Calculated properties

HSE06 hybrid DFT run on Zr₂ZnN (space group Cmcm), (100) facet, 4.9 Å thick finished: E_vac − E_F = 3.3 eV